First-principles data

Within DFT-HSE06, Sb$_{\mathrm{Hf}}$ in hafnon (HfSiO$_4$) (charge -2, spin 1/2, about D2d symmetry, nucleus: Sb with 4 O at 2.25 Å, part of the defect and with the most spin) (remark: this charge is never the stable one; the isotropic part lacks core polarization) is found to have an isotropic ¹²¹Sb hyperfine coupling a of -754 MHz and an axial ¹²¹Sb hyperfine coupling b (A∥ = a + 2b) of 622 MHz.